DFT results

Calculations on lone Pd atom on a substrate-free pristine 1T-HfS2 single layer (at the transition state for passing through) with r2SCAN+rVV10 yield an absolute out-of-plane displacement from the sheet mid-plane of 0.00 Å, a net atomic charge of Pd from Bader analysis of -0.23 e, a μ_Pd (Hirshfeld) of 0.00 Bohr magnetons, a spin moment of the whole cell (N↑ − N↓) of 0 Bohr magnetons, a shortest Pd–S distance d_min of 2.37 Å and a shortest Pd–Hf distance d_min of 2.47 Å.

Calculations on one Sb atom on a free-standing 1H-MoSe2 monolayer with a top-bottom Se vacancy pair at the closest possible separation (at the transition state for passing through) with r2SCAN+rVV10 yield an absolute out-of-plane displacement from the sheet mid-plane of 1.34 Å, a net atomic charge of Sb from Bader analysis of -0.20 e, a μ_Sb (Hirshfeld) of 0.07 Bohr magnetons, a spin moment of the whole cell (N↑ − N↓) of 1 Bohr magnetons, a shortest Sb–Mo distance d_min of 2.61 Å and a sheet distortion energy (E_dist) of 4.09 eV.

With r2SCAN+rVV10, we obtain for one In atom on free-standing graphene with a single C vacancy (where it lands) (remark: this method missed its lab check) an absolute out-of-plane displacement from the sheet mid-plane of 2.28 Å.

With r2SCAN+rVV10, we obtain for single Y atom on suspended graphene with a hexavacancy (one C6 ring missing) whose 6 rim atoms are each saturated with one H (where it lands) (remark: this method missed its lab check) an absolute out-of-plane displacement from the sheet mid-plane of 1.97 Å.

Calculations on one Ir atom on substrate-free monolayer 1H-MoTe2 with one vacant Mo site (where it lands) with r2SCAN+rVV10 (remark: this method missed its lab check) yield an absolute out-of-plane displacement from the sheet mid-plane of 2.54 Å.

With r2SCAN+rVV10, we obtain for one Sb atom on a free-standing 1H-MoS2 monolayer with a top-bottom S vacancy pair at the closest possible separation (where it lands) (remark: this method missed its lab check) an absolute out-of-plane displacement from the sheet mid-plane of 2.17 Å.

Calculations on one Ir atom on free-standing monolayer 1H-WS2 with two neighbouring empty S columns (where it lands) with r2SCAN+rVV10 (remark: this method missed its lab check) yield an absolute out-of-plane displacement from the sheet mid-plane of 1.80 Å.

Calculations on one Zn atom on defect-free freestanding single-layer 1H-WSe2 (at the transition state for passing through) with r2SCAN+rVV10 yield an absolute out-of-plane displacement from the sheet mid-plane of 1.52 Å, a net atomic charge of Zn from Bader analysis of 0.46 e, a μ_Zn (Hirshfeld) of 0.02 Bohr magnetons, a spin moment of the whole cell (N↑ − N↓) of 0 Bohr magnetons, a shortest Zn–Se distance d_min of 2.23 Å and a shortest Zn–W distance d_min of 2.58 Å.

With r2SCAN+rVV10, we obtain for a single Ir atom on free-standing graphene with an O-doped divacancy (4 rim C atoms replaced by O) (at the transition state for passing through) an absolute out-of-plane displacement from the sheet mid-plane of 2.22 Å, a net atomic charge of Ir from Bader analysis of 0.01 e, a μ_Ir (Hirshfeld) of 1.28 Bohr magnetons, a spin moment of the whole cell (N↑ − N↓) of 1 Bohr magnetons, a shortest Ir–C distance d_min of 1.84 Å and a sheet distortion energy (E_dist) of 3.18 eV.

With r2SCAN+rVV10, we obtain for one Sn atom on defect-free freestanding single-layer 1H-MoSe2 (at the transition state for passing through) an absolute out-of-plane displacement from the sheet mid-plane of 0.88 Å, a net atomic charge of Sn from Bader analysis of 0.75 e, a μ_Sn (Hirshfeld) of 0.00 Bohr magnetons, a spin moment of the whole cell (N↑ − N↓) of 0 Bohr magnetons, a shortest Sn–Se distance d_min of 2.44 Å and a shortest Sn–Mo distance d_min of 2.54 Å.

Calculations on lone Nb atom on a substrate-free pristine 1T-SnS2 single layer (at the transition state for passing through) with r2SCAN+rVV10 yield an absolute out-of-plane displacement from the sheet mid-plane of 0.89 Å, a net atomic charge of Nb from Bader analysis of 1.65 e, a shortest Nb–S distance d_min of 2.26 Å, a shortest Nb–Sn distance d_min of 2.72 Å and a sheet distortion energy (E_dist) of 7.13 eV.

With r2SCAN+rVV10, we obtain for one He atom on free-standing graphene with a ten-atom hole (two fused rings) whose 8 rim atoms each carry one H (in its physisorption well) a distance from the centre plane of the sheet of 1.98 Å, a lateral offset from the center of the defect of 0.05 Å, a net atomic charge of He from Bader analysis of 0.00 e, a distance from the guest He to the nearest H atom in the sheet of 2.90 Å, a distance from the guest He to the nearest C atom in the sheet of 3.67 Å and a maximum displacement of the membrane atoms of 0.04 Å.